Computed values

VAg5 (P2/m), at 3 GPa | r2SCAN | computed energy gap 0.00 eV
rhombohedral Pb2Cd3Se3Te2 (R3m) | HSE06 | computed energy gap 1.57 eV
tetragonal AgCdSbS4 (I-4), at the lattice parameters of AgCdPS4 | PBEsol | computed energy gap 0.80 eV
ScInSe2 (R3m) | MGGAC | computed energy gap 0.39 eV
Ir3Fe (Cmcm) | HSE06 | computed energy gap 0.00 eV
orthorhombic CrRu2MgZn (Pmmn) | MS-B86bl | computed energy gap 0.00 eV
orthorhombic B2NP (Pmma) | LDA (remark: doubtful: the gap is so narrow that the bands may be crossed or inverted) | computed energy gap 0.07 eV
orthorhombic Rb4ZrTiP4 (I222) | HSE06 | computed energy gap 1.21 eV